{"compound": "NaKSe", "space_group": "P4/nmm, no. 129", "method": "PBEsol+SOC", "electron effective mass [m_e]": 0.24}
{"compound": "Al2PSb", "space_group": "R3m", "method": "HSE06", "calculated energy band gap [eV]": 1.07}
{"compound": "CaY2O4", "space_group": "Cmcm, no. 63", "method": "PBEsol", "remark": "without LO-TO splitting", "highest-frequency Γ mode without LO–TO splitting [cm^-1]": 592}
{"compound": "CsRb2AuC4N4", "space_group": "Cc, no. 9", "method": "r2SCAN", "density [g/cm3]": 3.577, "nearest-neighbor distance averaged over all atoms [Å]": 1.721, "length of lattice vector a [Å]": 13.92, "cell parameter along the b axis [Å]": 10.46, "cell length c [Å]": 8.376, "interaxial angle β in the conventional cell [deg]": 113.0}